DFT results

Calculations on Sb2S3 (antimony(III) sulfide) [Pnma, No. 62] with r2SCAN with spin-orbit coupling yield a r2SCAN+SOC band gap of 1.29 eV. As measured, Sb2S3 (Pnma) has a band gap of 1.7 eV (antimonite).